DFT results

clean (111) surface of copper, reaction C6H6 → C6H5* + H* (by C-H scission), 0.88 nm² supercell, gas pressure 10 Pa by transition-state theory on optB88-vdW//r2SCAN+rVV10 (remark: r2SCAN+rVV10 missed its lab check on sticking probabilities) => Arrhenius activation energy for reaction from the adsorbed state (250 °C) 1.64 eV, log10 of the first-order rate constant for reaction of the adsorbed species, in s⁻¹, at 250 °C -3.2, log10(k_−1/s⁻¹) for the reverse step at 250 °C 7.0, decadic logarithm of the reaction probability per incident molecule at 250 °C -12.9
GaAs (110) surface, OH:Ga = 1:1 and H:As = 1:1 in the top layer, OH on Ga and H on As, reaction O-H* + SiMe3(NMe2) → O-SiMe3* + HNMe2 (first ligand exchange), A = 1.35 nm² per surface cell by HSE06-D3(BJ)//r2SCAN+rVV10 (remark: not checked against measurements) => reactant adsorption energy (negative if bound) -0.78 eV, reaction energy from separated reactants to separated products -1.08 eV, E_rxn with the gaseous product still adsorbed, relative to the separated reactants -1.52 eV, product desorption energy 0.44 eV
In-Ga-Zn oxide (amorphous, 3:1:2 metal atomic ratio), O atom (bonded to 1 In and 3 Zn at 1.94 to 2.08 Å), non-defective cell, melt-quench realization 2 by LAK on r2SCAN geometries (remark: such values missed their lab check; a learned potential made the glass) => ¹⁷O C_Q 2.82 MHz
amorphous In-Ga-Zn oxide (In:Ga:Zn = 1:1:2), O atom (bonded to 2 In and 1 Zn; to 2 In and 2 Zn without the defect; 2.21 Å from the defect) at an O vacancy (charge +2; the missing O was bonded to 1 In and 3 Zn; nearest metals In at 2.1 Å, Zn at 2.3 Å, Zn at 2.5 Å, Zn at 2.8 Å and Ga at 3.4 Å) by LAK on r2SCAN geometries (remark: such values missed their lab check; a learned potential made the glass; the sign means little, as η is near 1) => ¹⁷O C_Q -3.38 MHz
Cl at the coincidence interface of Rh(111) with Ti-terminated TiN(111), one solute atom per 1.00 nm², matched at 16:13 surface cells, rotated by 13.9°, TiN strained by -0.4% and -0.4% by r²SCAN (remark: this method missed its lab check; an idealized interface, with no sites tried inside the TiN; the conductor would break within itself first) => effect of solute on work of separation, per solute atom, Rice-Wang (positive = cohesion-enhancing, negative = embrittling), Rh-side fracture surface carrying the solute -4.23 eV, change in the Griffith work of interfacial separation due to the solute (solute on the Rh fracture surface) -0.68 J m-2
the reaction Al(C2H5)(EtCp)* → Al(C2H5)* + (EtCp)* on Al/Co-terminated CoAl(110) by RPBE//rev-vdW-DF2 (remark: this method puts whole depositions too far uphill; the program warned about an electronic state) => energy of reaction with all species adsorbed separately -0.31 eV
gaseous TaO2⁺, singlet, cation of: tantalum dioxide by ωB97X-D3(BJ) => Ta Hirshfeld charge 1.54 e, Hirshfeld charge on each O atom -0.27 e
α-quartz SiO2 in P3221, N on O's site next to interstitial Na, charge 0, atom: N with 2 Si at 1.63 Å and 1 Na at 2.32 Å, part of the defect by r2SCAN ΔSCF (remark: such values missed their lab check) => N 1s core-level shift with respect to N_O in the -1 charge state 1.30 eV, N 1s initial-state CLS vs. N_O (q = -1) 1.28 eV, final-state contribution to the N 1s core-level shift relative to N on the O site in charge state -1 0.02 eV
gas-phase reaction Hf(N(CH3)2)3Cp → Hf(CH3NCH2)(N(CH3)2)Cp + HN(CH3)2 by PBE0-D3(BJ) => magnitude of the imaginary vibrational wavenumber at the saddle point 1366 cm-1, length of the breaking C-H bond in the transition state 1.519 Å, length of the breaking Hf-N bond in the transition state 2.231 Å, length of the forming N-H bond in the transition state 1.281 Å
unsupported MgO(100) film (NaCl structure, Fm-3m, 8 cation layers), (2×2) surface cell of 35 Å², 1 H2O adsorbed per side by r2SCAN+rVV10 (remark: not checked against measurements) => energy relative to the bulk rock salt (Fm-3m) phase and free H2O at 0 K 133.8 meV per cation
wurtzite GaN in P63mc, No. 186, v_Ga defect, M_tot = 1 μ_B at q = -2, M_tot = 0 μ_B at q = -3 by DD-r2SCAN => configuration coordinate displacement ΔQ for the -2/-3 transition 1.65 amu^½ Å, largest atom displacement on changing charge state, -2/-3 0.10 Å
bare Ru(0001), RuO4 adsorbed on a full inhibitor layer of bis(dimethylamino)dimethylsilane (bound by SiMe2(NMe2)2 → SiC6H17N2* + ½ H2; 1.9 per nm²), less one molecule per cell,, 1.57 nm² cell by r2SCAN+rVV10 (remark: not checked against measurements) => ΔE_ads for the molecularly adsorbed state (negative = stable) -4.93 eV
non-crystalline InGaZnO4, O atom (bonded to 1 In, 1 Ga and 2 Zn; 3.49 Å from the defect) at an O vacancy holding one H (charge -1; as H on metal; the missing O was bonded to 2 In and 1 Zn; nearest metals In at 2.0 Å, In at 2.1 Å, Zn at 2.4 Å, Ga at 2.8 Å and Ga at 2.9 Å) by r²SCAN (remark: not checked against measurements; a learned potential made the glass; metals trap two of the electrons, and in HSE06 such forms are almost never as stable as charge +1; without the cell's charged background, about 0.2 eV higher per unit of positive charge; with the core hole its sign may differ) => O 1s BE shift (initial state only) vs. mean O BE of the defect-free film -0.82 eV, defect-induced initial-state shift in the O 1s binding energy of the same atom -0.04 eV
Cu at the Σ5 (310)[001] symmetric tilt grain boundary in fcc Al, interstitial, 3.96 solute atoms per nm² by r²SCAN => smallest distance between an copper atom and any aluminum atom 2.42 Å, additional expansion perpendicular to the boundary plane vs. the clean boundary 0.39 Å
the gas-phase reaction Os(PF3)3 → Os(PF3)2 + PF3 by a collision-limit estimate on r2SCAN-D4//PBE0-D3(BJ) (remark: not checked against measurements; a ground state's spin is unsure) => log10 of an upper bound on the high-pressure rate constant in s⁻¹ at 200 °C -5.0, log10 of an upper bound on the high-pressure rate constant in s⁻¹ at 300 °C -0.8, log10 of an upper bound on the high-pressure rate constant in s⁻¹ at 400 °C 2.1
monoclinic HfO2 in P21/c, Si on Hf's site, charge -2 by HSE06 => Si–O distance (4th to 5th nearest O atoms) 2.73 Å, radial spring constant between silicon and the 4th to 5th closest oxygen atoms 0.4 eV/Å², Si–O distance (6th nearest O atom) 2.75 Å, Si–O stretching force constant for the 6th nearest O atom 0.1 eV/Å², Si–O distance (7th nearest O atom) 2.79 Å, Si–O stretching force constant for the 7th nearest O atom 0.2 eV/Å²
TaC in Fm-3m, O migration by the interstitial mechanism by r2SCAN + harmonic transition-state theory (remark: not checked against measurements; most of the impurity would be trapped at vacancies, so a measured diffusivity would be lower) => log₁₀ D (D in m²/s) at 100 °C -19.5, log₁₀ D (D in m²/s) at 400 °C -13.8, log₁₀ D (D in m²/s) at 800 °C -11.1, effective activation energy of diffusivity, −k_B d(ln D)/d(1/T), at 400 °C 0.95 eV, log₁₀[D₀/(m² s⁻¹)] at 400 °C -6.7
the gas-phase dissociation ZnCl2(OMe2) → ZnCl2 + Me2O by r2SCAN-D4//ωB97X-D3(BJ) (remark: not checked against measurements) => BDE(0 K) 0.73 eV
CH3CH2C(O)CHCCHCH* + O* -> CH3CH2C(O)CHCCHC* + OH* on Ir (211) by optB88-vdW//rev-vdW-DF2 (remark: the same calculation in rev-vdW-DF2 missed its lab check) => reaction barrier referenced to the separately adsorbed reactants 1.82 eV
C-N bond scission in adsorbed CN to give C* + N* on Al/Ir-terminated IrAl(110) by harmonic transition-state theory on r2SCAN+rVV10//rev-vdW-DF2 (remark: the same calculation in rev-vdW-DF2 missed its lab check on barriers) => 200 °C forward rate constant, log10(k/s⁻¹) -14.7, 300 °C forward rate constant, log10(k/s⁻¹) -9.9, 400 °C forward rate constant, log10(k/s⁻¹) -6.6, log10 of the reverse rate constant in s⁻¹ at 300 °C, per site at unit coverages 0.1
Σ11 (554)/(-1-18)[1-10] asymmetric tilt grain boundary in bcc Ta by RPBE (remark: the same calculation in r2SCAN missed its lab check; may depend on the cell's size) => grain-boundary energy, γ_GB 1.385 J m-2
aqueous reaction H15FSi10 (SMILES F[Si]12[SiH2][SiH]3[SiH2][SiH]([SiH2][SiH]([SiH2]3)[SiH2]1)[SiH2]2) + H2O2 → H15FOSi10 (SMILES F[Si]12O[SiH2][SiH]3[SiH2][SiH]([SiH2][SiH]([SiH2]3)[SiH2]1)[SiH2]2) + H2O, in pure water, 1 M undissociated molecules, continuum solvation only by DLPNO-CCSD(T)/CBS//B3LYP-D4 plus ωB97M-V/SMD solvation (remark: checked against only a few measurements) => ΔG at 25 °C -505.9 kJ mol⁻¹
Mo(CH2CHCH2)(CO)2(ads) on Mo(110) by rev-vdW-DF2 => shortest molybdenum-molybdenum bond from adsorbate to surface 2.55 Å, minimum adsorbate–surface C–Mo distance 2.12 Å, minimum adsorbate–surface H–Mo distance 2.06 Å, minimum adsorbate–surface O–Mo distance 2.08 Å, d_C–H of the adsorbed species 1.15 Å, maximum Mo–C bond distance in the adsorbate 2.42 Å
Ni2Si in Pnma, randomly placed Si atoms on Ni sites, 3.1 per 100 lattice sites, or 5% of the Ni sites by GGA-PBEsol => DOS at E_F 0.45 states/(eV atom)
surface reaction MoO2(NH2)Br(ads) → MoO2(HBr)(NH)(ads) on Mo/N-terminated β-Mo2N(001) by optB88-vdW//rev-vdW-DF2 (remark: the same calculation in rev-vdW-DF2 missed its lab check; the program warned about an electronic state; only an estimate, as no saddle converged; the top lies below the separated reactants or products) => activation energy from the adsorbed reactant 2.71 eV
fluorinated β-Ga2O3(010), with 11.6 F per nm², ligand transfer F* + BCl3 → Cl* + BFCl2, which hands Cl to a top Ga atom (originally bonded to 3 F and 2 O; already with 2 Cl in place of as many F), 1.37 nm² cell by r2SCAN+rVV10 (remark: the ligand ends on another atom; the surface is metastable, as it has a lower form) => Cl-Ga distance in the product between the atoms that were meant to bond 3.46 Å
tetragonal intermetallic Al3Hf in I4/mmm, No. 139, N_Al defect, Al 2b site, D0_22 structure by RPBE + defect scattering theory (remark: not checked against measurements) => Tr(Δρ_0)/(3c) (c → 0) 42.3 μΩ cm per at.%
aqueous conversion of [Mn(CH2N5)(H2O)5]⁺ (octahedral, sextet, ligand bound by 1 ring N) to [Mn(CH2N5)(H2O)4]⁺ (trigonal bipyramidal, sextet, ligand bound by 1 ring N), balanced by liquid water; ligand, in any protonation state: 5-aminotetrazolate by ωB97M-V/SMD//B3LYP-D4 with no outer waters (remark: not checked against measurements) => ΔG° at 25 °C 15.5 kJ mol⁻¹
the reaction SiHI2* → SiI2* + H* on Si-terminated CoSi2(111) by r2SCAN+rVV10//rev-vdW-DF2 (remark: not checked against measurements) => energy of reaction with all species adsorbed separately -0.38 eV
an extra F atom in amorphous WSi2, mean over cells by r²SCAN (remark: not checked against measurements; a cell of the glass isn't fully settled; a most stable site has a host atom moved to another place, and a lower one may have been missed; an unconverged hop may be higher; a learned potential made the glass) => zero-point correction to the activation energy of diffusion -0.02 eV
non-crystalline In2O3, O atom (bonded to 3 In; 3.81 Å from the defect) (the higher in coupling of 2 such) at interstitial H (charge -1; as a hydroxyl; nearest metals In at 2.6 Å, In at 2.7 Å, In at 2.8 Å, In at 2.8 Å and In at 3.1 Å) by r²SCAN (remark: such values missed their lab check; a learned potential made the glass; it may ionize in a larger cell; metals trap two of the electrons, and in HSE06 such forms are almost never as stable as charge +1; includes a lasting rearrangement of the glass) => ¹⁷O C_Q 4.67 MHz, electric field gradient asymmetry parameter 0.06
In-Ga-Zn oxide (amorphous, 3:1:1 metal atomic ratio), O atom (bonded to 1 Ga and 2 Zn; 3.08 Å from the defect) at an O vacancy holding one H (charge +1; as H on metal; the missing O was bonded to 2 In and 1 Zn; nearest metals In at 1.9 Å, In at 2.2 Å, Zn at 3.0 Å, Ga at 3.2 Å and In at 3.7 Å) by LAK on r2SCAN geometries (remark: such values missed their lab check; a learned potential made the glass; includes a lasting rearrangement of the glass; the sign means little, as η is near 1) => ¹⁷O C_Q -3.96 MHz